First-principles data

compound  space group  case  method  remark  result
(100)-oriented TaFe2Pt surface  No. 119  7.4 Å thick layer  r²SCAN  -  density of electronic states g(E) within roughly 0.2 eV on either side of the Fermi level 0.721 states/eV per atom; spin polarisation in the vicinity of the Fermi level -38.43 %; highest spin magnetic moment among all atomic sites 3.029 μ_B
SrPdAu4  P-6m2  -  GGA-PBEsol  doubtful  density of electronic states g(E) within roughly 0.4 eV on either side of the Fermi level 0.257 states/eV per atom